Computed values

Ti2AlN in P63/mmc, manganese substituting for aluminum (Mn_Al) by optB86b-vdW on r2SCAN geometries (remark: not checked against measurements) => heat of solution of manganese (references: bulk Mn and bulk Al) 1.37 eV
rhombohedral perovskite lanthanum aluminate, nitrogen substituting for oxygen (N_O), net spin 1 μB at charge 0 and 0 μB at charge -1 by DFT-r2SCAN (remark: such energies were too low in their lab check) => E_em^vert (e⁻ capture, initial q = 0) 2.13 eV, vertical photoionisation energy for electron release from charge state -1 4.03 eV, E_em for hole capture at q = -1 (vertical, if radiative) 0.36 eV, vertical optical transition energy for hole ionization at q = 0 2.26 eV
alpha-quartz germanium dioxide, vanadium substituting for germanium by DD-RSH-CAM (remark: this method missed its lab check on levels) => emission linewidth at 300 K for electron capture by the +1 charge state 0.98 eV
monoclinic HfO2 in P21/c, Ta on Hf's site next to Y on Hf's site, charge -1, spin 1/2, about C1 symmetry, nucleus: Hf with 7 O at 2.01 to 2.28 Å, 3.4 Å from the atom with the most spin by r2SCAN on HSE06 geometries => spin density integrated over the atom's Voronoi cell 0.013 electrons
SiGe cluster model Ge(SiH3)3-SiH3 at the first transition state of its NH3-facilitated Ge–Si hydrolysis in water, 3 further explicit waters, etchant at 1 mol/L, direct path with no adduct; at this point: Ge-O forms and Ge-Si breaks by B3LYP-D4/C-PCM => Ge–Si_LG distance (LG: leaving group) 2.830 Å, magnitude of the imaginary frequency ν‡ 90 1/cm, forming Ge–O bond distance 1.943 Å, bond angle between the attacking and departing groups 82 degrees
gas-phase ligand exchange Co(tmeda)Cl2 + Al(C2H5)3 → Co(tmeda)(C2H5)Cl + Al(C2H5)2Cl, tmeda: tetramethylethylenediamine by ωB97M-V//ωB97X-D3(BJ) (remark: not checked against measurements) => enthalpy change from reactants to products at 298 K 26.2 kJ mol⁻¹, reaction Gibbs energy Δ_rG at 100 °C and 1 bar 24.0 kJ mol⁻¹, reaction Gibbs energy Δ_rG at 200 °C and 1 bar 23.3 kJ mol⁻¹, reaction Gibbs energy Δ_rG at 300 °C and 1 bar 22.5 kJ mol⁻¹, reaction Gibbs energy Δ_rG at 400 °C and 1 bar 21.7 kJ mol⁻¹
RuSi in Pm-3m, Y on Ru's site, rich limits set by the pure elements or spontaneous vacancies, ignoring other compounds by optB86b-vdW on r2SCAN geometries (remark: not checked against measurements; may not be converged with the cell's size) => solution energy of Y under Ru-rich conditions, relative to bulk Y 2.63 eV, solution energy of Y under Si-rich conditions, relative to bulk Y 2.03 eV
a single Ru adatom at an A step (with a square microfacet), with Ni in every third site of its edge, of Ru(0001) by DFT-PBEsol (remark: functionals disagree on its spin; the added element's arrangement is assumed) => energy at the lower step edge relative to the terrace -1.084 eV
HfZrO4 in Pc, N on O's site next to Y on Hf's site, polar orthorhombic phase, Hf and Zr in alternate (001) planes, charge +2, at a 3-fold site of O, C1 symmetry, atom: the defect's N, with 2 O and 2 Zr as neighbours by DFT-r2SCAN => on-site force constant along the stiffest axis (all other atoms fixed) 33.3 eV/Å², on-site force constant along the intermediate principal axis (all other atoms fixed) 17.3 eV/Å², self-force constant along the softest principal axis with the rest of the lattice frozen 15.1 eV/Å²
amorphous In-Ga-Zn oxide (In:Ga:Zn = 3:1:1), In atom (bonded to 5 O; 3.60 Å from the defect) at an O vacancy holding two H (charge +2; as one H on metal and a hydroxyl; the missing O was bonded to 1 In and 2 Ga; nearest metals Ga at 1.9 Å, Ga at 2.2 Å, In at 2.8 Å, In at 3.4 Å and In at 3.5 Å) by DFT-r2SCAN (remark: not checked against measurements; a learned potential made the glass; without the cell's charged background, about 0.2 eV higher per unit of positive charge; with the core hole its sign may differ) => In 1s binding energy shift in the initial-state approximation, relative to the In mean in the pristine film -0.45 eV, initial-state indium 1s core-electron binding energy minus that of the same atom without the defect -0.07 eV
amorphous multicomponent oxide with In, Ga and Zn cations in a mole ratio of 1:3:6, In atom (neighbours O at 2.06, 2.12, 2.14, 2.21 and 2.28 Å; nearest metal Ga at 3.01 Å; 2.59 Å from the defect) at an O vacancy holding one H (charge 0; as H on metal; the missing O was bonded to 3 In and 1 Zn; nearest metals Zn at 2.3 Å, In at 2.3 Å, In at 2.3 Å, In at 2.6 Å and In at 3.0 Å) by HSE06 on r2SCAN geometries (remark: not checked against measurements; a learned potential made the glass; it may ionize in a larger cell; this method's Ga and In couplings were 30 to 70% too small in two measured radicals; the isotropic part lacks core polarization; this form is never the stable one in HSE06) => isotropic hyperfine interaction with the indium-115 nucleus 423 MHz, A_min(¹¹⁵In) (hyperfine principal value of smallest magnitude) 416 MHz, ¹¹⁵In hyperfine coupling tensor principal component (intermediate in magnitude) 418 MHz, ¹¹⁵In hyperfine interaction along the principal axis of strongest coupling 434 MHz
amorphous multicomponent oxide with In, Ga and Zn cations in a mole ratio of 1:2:1, Zn atom (bonded to 4 O; 1.57 Å from the defect) at an O vacancy (charge 0; the missing O was bonded to 1 In and 2 Zn; nearest metals Zn at 1.6 Å, In at 1.6 Å, Zn at 1.9 Å, Ga at 3.4 Å and Ga at 3.6 Å) by DFT-r2SCAN (remark: such values missed their lab check; a learned potential made the glass) => ⁶⁷Zn quadrupole coupling constant (C_Q) 22.3 MHz, asymmetry parameter η of the electric field gradient tensor 0.46
AbA-CaC-AbA polytype of 3-layer WSe2, sites lettered from the bottom, anions in capitals by optB86b-vdW (remark: not checked against measurements; sensitive to the choice of valence shells) => E_b per interface 24.73 meV/Å^2
gaseous FeOCl2, name: dichlorooxoiron by binary-encounter-Bethe (BEB) theory on G0W0 levels//ωB97X-D3(BJ) (remark: not checked against measurements) => total electron ionization (EI) cross-section maximum 11.1 Å², energy of the electron-impact ionisation cross-section maximum 83 eV
amorphous multicomponent oxide with In, Ga and Zn cations in a mole ratio of 2:1:3, O atom (bonded to 1 Ga and 4 Zn; 2.72 Å from the defect) at an O vacancy holding one H (charge +1; as H on metal; the missing O was bonded to 1 In, 1 Ga and 2 Zn; nearest metals Zn at 1.8 Å, Zn at 1.9 Å, In at 2.2 Å, Ga at 2.3 Å and Zn at 3.4 Å) by LAK on r2SCAN geometries (remark: such values missed their lab check; a learned potential made the glass; the sign means little, as η is near 1) => ¹⁷O quadrupolar coupling constant C_Q 1.14 MHz
4H-silicon carbide in P63mc, pair made of vanadium substituting for silicon and the carbon self-interstitial, 4H polytype, charge +1, spin 1, on the quasi-cubic site of Si, about C3v symmetry, nucleus: C with 1 C at 1.32 Å and 1 V at 1.75 Å, part of the defect, 1.75 Å from the atom with the most spin by DD-PBE0 on HSE06 geometries (remark: the ground state is unsure) => isotropic ¹³C hyperfine coupling constant -0.20 MHz, dipolar ¹³C hyperfine coupling constant T (A∥ = a_iso + 2T) -7.55 MHz, spin density integrated over the atom's Voronoi cell 0.392 electrons